crystal & space group & system & method & remark & formation energy [eV] \\
\hline
In3Ga5Se4S4 & P1 & neutral Se vacancy (site 1 of 4), 32-atom cell, from the pure elements & LDA & doubtful: it includes the strain energy of another functional's geometry & 2.12 \\
HfV8Mo3 & P3m1 & neutral Mo vacancy (next to 4 Mo and 12 V), 36-atom cell, from the pure elements & r²SCAN+SOC & - & 5.56 \\